Calculations on Co2SrH6 (space group Fd-3m) with r²SCAN yield a calculated band gap of 0.00 eV.